First-principles data

Within r²SCAN+rVV10, CsKGeTeS2 [#12] is found to have an electron density of states mass of 1.1 m_e, an effective density of conduction states at 300 K of 2.9e+19 per cm³, a distance to the next conduction band of 0.57 eV, a hole mass of 1.5 m_e, a hole density of states mass of 1.4 m_e and an effective density of valence states at 300 K of 4.4e+19 per cm³.
CsPaCl5 [#15] was studied in r²SCAN+rVV10, where its electron density of states mass equals 14 m_e, its effective density of conduction states at 300 K equals 1.4e+21 per cm³, its distance to the next conduction band of its spin equals 0.09 eV, its hole density of states mass equals 29 m_e, its effective density of valence states at 300 K equals 3.9e+21 per cm³ and its distance to the next valence band of its spin equals 2.82 eV.
Within DFT (r2SCAN), KH3F4 [#167] is found to have an electron density of states mass of 0.59 m_e, an effective density of conduction states at 300 K of 1.1e+19 per cm³, a distance to the next conduction band of 3.45 eV, a hole mass of 20 m_e, a hole density of states mass of 25 m_e and an effective density of valence states at 300 K of 3.2e+21 per cm³.
Within DFT (r2SCAN), Rb3Na2CeF9 [#164] is found to have an electron density of states mass of 42 m_e, an effective density of conduction states at 300 K of 6.9e+21 per cm³, a distance to the next conduction band of 0.26 eV, a hole mass of 8.3 m_e, a hole density of states mass of 18 m_e and an effective density of valence states at 300 K of 2e+21 per cm³.
Within DFT (r2SCAN), AgBiOS [#54] is found to have an electron density of states mass of 0.39 m_e, an effective density of conduction states at 300 K of 6.1e+18 per cm³, a distance to the next conduction band of 0.11 eV, a hole mass of 0.72 m_e, a hole density of states mass of 1.8 m_e and an effective density of valence states at 300 K of 5.9e+19 per cm³.
Cs2RbVOF5 [#107] was studied in r²SCAN+U, where its electron density of states mass equals 6.2 m_e, its effective density of conduction states at 300 K equals 3.9e+20 per cm³, its distance to the next conduction band of its spin equals 0.00 eV, its distance to the conduction bottom of the other spin equals 0.77 eV, its hole density of states mass equals 19 m_e and its effective density of valence states at 300 K equals 2.1e+21 per cm³.
SrMg3Br8 [#166] was studied in r²SCAN+rVV10, where its electron density of states mass equals 0.33 m_e, its effective density of conduction states at 300 K equals 4.7e+18 per cm³, its distance to the next conduction band equals 0.62 eV, its hole mass equals 1.5 m_e, its hole density of states mass equals 2.2 m_e and its effective density of valence states at 300 K equals 8.3e+19 per cm³.
Within DFT (r2SCAN), NaPdAuO4 [Imma] is found to have an electron density of states mass of 15 m_e, an effective density of conduction states at 300 K of 1.5e+21 per cm³, a distance to the next conduction band of 0.19 eV, a hole mass of 2.6 m_e, a hole density of states mass of 6.6 m_e and an effective density of valence states at 300 K of 4.3e+20 per cm³.